Simulation summary

1. the reaction MoBr2* + H* → MoBr* + HBr* on Mo(111): optB88-vdW//rev-vdW-DF2 (remark: this method puts whole depositions too far uphill) reaction energy for separately adsorbed reactants and products 2.36 eV
2. reaction Ru(PhEt)(chd)* + O* → Ru(chd)* + cyclo[C(CH2CH3)CH(O)CHCHCHCH]* on Ru(10-15), PhEt: ethylbenzene, chd: 1,3-cyclohexadiene: r2SCAN+rVV10//rev-vdW-DF2 (remark: this method puts whole depositions too far uphill; a bond is so stretched that an adsorbate may be little more than its pieces) reaction energy for separately adsorbed reactants and products 0.79 eV